Calculated properties

We ran PBEsol+DMFT on a (10-10)-oriented WCo surface (R-3m) (3.9-Å-thick slab) and found that its maximum PM-phase persistent d-shell moment is 0.786 Bohr magnetons, its maximum instantaneous local moment of a d shell is 1.623 Bohr magnetons and its QP mass enhancement is 1.776.

When S incorporated on the P sublattice in BaMnP (P4/nmm) (on 1 of 8 sublattice sites) is calculated with PBEsol+DMFT, the maximum PM-phase persistent d-shell moment is 1.634 Bohr magnetons and the maximum instantaneous local moment of a d shell is 2.445 Bohr magnetons.

When a neutral Sn vacancy in CrRh2Sn (I4/mmm) (32-atom supercell) is calculated with PBEsol+DMFT, the maximum PM-phase persistent d-shell moment is 3.494 Bohr magnetons and the maximum instantaneous local moment of a d shell is 3.737 Bohr magnetons.

We ran PBEsol+DMFT on Fe2PtNi (I4/mmm) and found that its maximum PM-phase persistent d-shell moment is 2.314 Bohr magnetons and its maximum instantaneous local moment of a d shell is 2.643 Bohr magnetons.

When SrRuFeGe2 (I-4m2) is calculated with PBEsol+DMFT, the maximum PM-phase persistent d-shell moment is 1.349 Bohr magnetons and the maximum instantaneous local moment of a d shell is 2.096 Bohr magnetons.

We ran PBEsol+DMFT on a neutral H interstitial in Ti4MnSe8 (I-4m2) (26-atom supercell) and found that its maximum PM-phase persistent d-shell moment is 4.362 Bohr magnetons and its maximum instantaneous local moment of a d shell is 4.421 Bohr magnetons.

When a neutral Li interstitial in V2SnO6 (P-31m) (27-atom cell) is calculated with PBEsol+DMFT, the maximum PM-phase persistent d-shell moment is 0.859 Bohr magnetons and the maximum instantaneous local moment of a d shell is 1.623 Bohr magnetons.

We ran PBEsol+DMFT on Ti3VO8 (Immm) and found that its maximum PM-phase persistent d-shell moment is 0.977 Bohr magnetons and its maximum instantaneous local moment of a d shell is 1.544 Bohr magnetons.

When a (001)-oriented MnGaGe surface (I4/mmm) (17.2-Å-thick slab) is calculated with PBEsol+DMFT, the maximum PM-phase persistent d-shell moment is 2.147 Bohr magnetons and the maximum instantaneous local moment of a d shell is 2.732 Bohr magnetons.

When a (100)-oriented BaMnIrAs2 surface (I-4m2) (7.9-Å-thick slab) is calculated with PBEsol+DMFT (remark: not the ground state), the maximum PM-phase persistent d-shell moment is 3.592 Bohr magnetons and the maximum instantaneous local moment of a d shell is 3.726 Bohr magnetons.

When the (110) surface of MoMnFeAl (F-43m) (4.1 Å film) is calculated with PBEsol+DMFT, the maximum PM-phase persistent d-shell moment is 2.246 Bohr magnetons and the maximum instantaneous local moment of a d shell is 2.820 Bohr magnetons.

When a (100)-oriented Rb2MnHgCl6 surface (Fm-3m) (10.8-Å-thick slab) is calculated with PBEsol+DMFT (remark: not the ground state), the maximum PM-phase persistent d-shell moment is 4.830 Bohr magnetons and the maximum instantaneous local moment of a d shell is 4.847 Bohr magnetons.

When HfFePd6 (P63/mmc) is calculated with PBEsol+DMFT, the maximum PM-phase persistent d-shell moment is 3.008 Bohr magnetons and the maximum instantaneous local moment of a d shell is 3.111 Bohr magnetons.

When inverse Heusler Mn2CoAl is calculated with PBEsol+DMFT, the maximum PM-phase persistent d-shell moment is 2.374 Bohr magnetons and the maximum instantaneous local moment of a d shell is 2.844 Bohr magnetons.

When ZrFeZn4 (F-43m) is calculated with PBEsol+DMFT, the maximum PM-phase persistent d-shell moment is 0.222 Bohr magnetons and the maximum instantaneous local moment of a d shell is 1.895 Bohr magnetons.

When a neutral Ni vacancy in Co4NiCu3 (R-3m) (32-atom supercell) is calculated with PBEsol+DMFT, the maximum PM-phase persistent d-shell moment is 1.068 Bohr magnetons and the maximum instantaneous local moment of a d shell is 1.673 Bohr magnetons.

When a (101)-oriented MnRh5In4 surface (P4/mmm) (6.2-Å-thick slab) is calculated with PBEsol+DMFT, the maximum PM-phase persistent d-shell moment is 4.031 Bohr magnetons and the maximum instantaneous local moment of a d shell is 4.124 Bohr magnetons.

We ran PBEsol+DMFT on a (110)-oriented CrFeCoGa surface (F-43m) (4.0-Å-thick slab) and found that its maximum PM-phase persistent d-shell moment is 0.730 Bohr magnetons, its maximum instantaneous local moment of a d shell is 2.195 Bohr magnetons and its QP mass enhancement is 1.700.

When Ni incorporated on the Co sublattice (site 4 of 5) in IrCo9 (P-6m2) (11.1% Ni-doped) is calculated with PBEsol+DMFT, the maximum PM-phase persistent d-shell moment is 0.841 Bohr magnetons and the maximum instantaneous local moment of a d shell is 1.633 Bohr magnetons.

We ran PBEsol+DMFT on Pb incorporated on the Al sublattice in Fe5Al3 (Im-3m) (on 1 of 12 sublattice sites) and found that its maximum PM-phase persistent d-shell moment is 2.188 Bohr magnetons and its maximum instantaneous local moment of a d shell is 2.516 Bohr magnetons.

When Rb incorporated on the Cs sublattice in cesium hexachlororuthenate(IV) (Cs2RuCl6) (Fm-3m) (on 1 of 8 sublattice sites) is calculated with PBEsol+DMFT, the maximum PM-phase persistent d-shell moment is 1.760 Bohr magnetons and the maximum instantaneous local moment of a d shell is 2.137 Bohr magnetons.

When Sr4Hf2Ti2O11 (Pm) is calculated with PBEsol+DMFT, the maximum PM-phase persistent d-shell moment is 0.095 Bohr magnetons, the maximum instantaneous local moment of a d shell is 1.208 Bohr magnetons and the QP mass enhancement is 1.033.

We ran PBEsol+DMFT on a (110)-oriented slab of RhCo (~9 Å slab cut parallel to the {100} planes of the cubic parent structure) and found that its maximum PM-phase persistent d-shell moment is 1.339 Bohr magnetons, its maximum instantaneous local moment of a d shell is 1.835 Bohr magnetons and its QP mass enhancement is 2.410.

We ran PBEsol+DMFT on Sb incorporated on the W sublattice (site 1 of 3) in W3VS7Te (P3m1) (on 1 of 12 sublattice sites) and found that its maximum PM-phase persistent d-shell moment is 0.740 Bohr magnetons and its maximum instantaneous local moment of a d shell is 1.961 Bohr magnetons.

We ran PBEsol+DMFT on a neutral W vacancy in FeWO4Cl (P4/nmm) (28-atom supercell) (remark: not the ground state) and found that its maximum PM-phase persistent d-shell moment is 3.287 Bohr magnetons and its maximum instantaneous local moment of a d shell is 3.489 Bohr magnetons.

We ran PBEsol+DMFT on Si incorporated on the Co sublattice in L10 CoPt (on 1 of 16 sublattice sites) and found that its maximum PM-phase persistent d-shell moment is 1.358 Bohr magnetons and its maximum instantaneous local moment of a d shell is 1.812 Bohr magnetons.

We ran PBEsol+DMFT on Ni incorporated on the Cu sublattice in 2H delafossite YCuO2 (on 1 of 8 sublattice sites) and found that its maximum PM-phase persistent d-shell moment is 1.027 Bohr magnetons and its maximum instantaneous local moment of a d shell is 1.158 Bohr magnetons.

When Mn3Co (Fm-3m) is calculated with PBEsol+DMFT, the maximum PM-phase persistent d-shell moment is 3.423 Bohr magnetons and the maximum instantaneous local moment of a d shell is 3.615 Bohr magnetons.

When MnRh6CdIn4 (Cmmm) is calculated with PBEsol+DMFT, the maximum PM-phase persistent d-shell moment is 4.134 Bohr magnetons and the maximum instantaneous local moment of a d shell is 4.215 Bohr magnetons.

When VCo2Ni (R-3m) is calculated with PBEsol+DMFT, the maximum PM-phase persistent d-shell moment is 0.223 Bohr magnetons, the maximum instantaneous local moment of a d shell is 1.863 Bohr magnetons and the QP mass enhancement is 1.526.

We ran PBEsol+DMFT on a neutral C vacancy (site 1 of 2) in MoCrC2 (P-3m1) (32-atom supercell) and found that its maximum PM-phase persistent d-shell moment is 0.319 Bohr magnetons and its maximum instantaneous local moment of a d shell is 1.946 Bohr magnetons.

We ran PBEsol+DMFT on MnFeGe (P-62m) and found that its maximum PM-phase persistent d-shell moment is 2.951 Bohr magnetons and its maximum instantaneous local moment of a d shell is 3.234 Bohr magnetons.